non-crystalline Al3O3N, reaction Al-O + HBr → Al-Br + H-O of one molecule with one Al-O bond, one reaction site chosen for its low-lying saddle point, scissile bond 1.74 Å, target Al with a first shell of 2 O and 2 N, leaving O shared by 3 Al at 90° and 124° to the scissile bond; r²SCAN+rVV10 (remark: this method missed its lab check on reaction energies; a learned potential made the glass; other bonds change too; the search is unsure in glasses with a metal; the molecule falls apart with no barrier; the attacked bond doesn't fully break); reaction free energy (25 °C, 1 bar of each gas): 1.63 eV; reaction free energy (400 °C, 1 bar of each gas): 2.22 eV; reaction free energy (900 °C, 1 bar of each gas): 2.97 eV
non-crystalline TeO2, reaction Te-O + HF → Te-F + H-O of one molecule with one Te-O bond, at one 1.84 Å bond picked for a low transition state and for a low product, with the attacked Te bonded to 3 O, and the leaving O to 1 Te; r²SCAN+rVV10 (remark: this method missed its lab check on reaction energies; a learned potential made the glass; the molecule splits at another bond first; the attacked bond doesn't fully break); reaction free energy (25 °C, 1 bar of each gas): -0.69 eV; reaction free energy (400 °C, 1 bar of each gas): -0.14 eV; reaction free energy (900 °C, 1 bar of each gas): 0.56 eV
non-crystalline GeSe2, reaction Se-Se + H2S → Se-SH + H-Se of one molecule with one Se-Se bond, at one 2.36 Å bond picked as typical, with the attacked Se bonded to 1 Ge and 1 Se, and the leaving Se to 1 Se and 1 Ge at an angle of 101° to the bond; r²SCAN+rVV10 (remark: this method missed its lab check on reaction energies; a learned potential made the glass); reaction free energy (25 °C, 1 bar of each gas): 0.74 eV; reaction free energy (400 °C, 1 bar of each gas): 1.32 eV; reaction free energy (900 °C, 1 bar of each gas): 2.05 eV
non-crystalline WO3, reaction W-O + H2 → W-H + H-O of one molecule with one W-O bond, for one representative 2.02 Å W–O bond, attacked W coordinated by 5 O, leaving O by 2 W, W–O–W angle 170°; r²SCAN+rVV10 (remark: this method missed its lab check on reaction energies; a learned potential made the glass; other bonds change too; its cells are open ones, with large voids; the search is unsure in glasses with a metal; reducing the cations instead may be far more favourable; the attacked bond doesn't fully break); reaction free energy (25 °C, 1 bar of each gas): 1.12 eV; reaction free energy (400 °C, 1 bar of each gas): 1.61 eV; reaction free energy (900 °C, 1 bar of each gas): 2.27 eV
non-crystalline GeSe, reaction Ge-Se + H2O → Ge-OH + H-Se of one molecule with one Ge-Se bond, at one Ge–Se bond (2.43 Å) chosen for its low-lying transition state, where the attacked Ge has 2 Se and 2 Ge neighbors and the leaving Se has 2 Ge neighbors and a bond angle of 94°; r²SCAN+rVV10 (remark: this method missed its lab check on reaction energies; a learned potential made the glass); reaction free energy (25 °C, 1 bar of each gas): 0.65 eV; reaction free energy (400 °C, 1 bar of each gas): 1.23 eV; reaction free energy (900 °C, 1 bar of each gas): 1.94 eV
non-crystalline Al2SiO5, reaction Al-O + HBr → Al-Br + H-O of one molecule with one Al-O bond, representative scissile bond of 1.91 Å, attacked Al center 6-fold coordinated by O, departing O 3-fold by Al, angled 95° and 164° from that bond; r²SCAN+rVV10 (remark: this method missed its lab check on reaction energies; a learned potential made the glass; other bonds change too; the search is unsure in glasses with a metal; the molecule falls apart with no barrier); reaction free energy (25 °C, 1 bar of each gas): 2.29 eV; reaction free energy (400 °C, 1 bar of each gas): 2.93 eV; reaction free energy (900 °C, 1 bar of each gas): 3.76 eV